First-principles data

the study of a defect (r²SCAN, against HSE06's band edges) predicts that interstitial Na in Ba2CaO3 (P-3m1) has a ΔEf of the defect at midgap under optimal growth conditions for its formation of 0.26 eV and a formation energy of the interstitial with the Fermi level at midgap, referenced to the pure element of 0.26 eV.
r2SCAN meta-GGA gives LaNi4Al (Cmmm) a formation energy from the elements of -0.42 eV atom⁻¹. When LaNi4Al (P6/mmm) is measured, the formation enthalpy is -58.6 kcal/mol (aluminum solution calorimetry).
r2SCAN meta-GGA predicts that Ho2Pt2O7 pyrochlore (remark: 4f moments left out) has a net magnetic moment μ of 0.00 Bohr magnetons per atom.
HSE06 hybrid DFT gives Ag2GeTeO6 (R3, #146) a computed E_gap of 2.09 eV.